Computed values

Task: estimate the r2SCAN+rVV10 result for the etch step *PtO + *O → PtO2(g) (the Pt is an adatom, and takes O from the terrace) on Pt(111) with 3.7 O/nm² on the terrace (1.07 nm² cell) (remark: its electronic state is in doubt).
Answer: interatomic Pt-O distance in the activated complex (bond made by the reaction) 2.73 Å, r‡(Pt-O), shorter of two cleaved bonds 1.98 Å, Pt-O interatomic distance at the saddle point, longer of two bonds the reaction breaks 2.88 Å and lower limit of the imaginary vibrational frequency at the transition state 124 cm⁻¹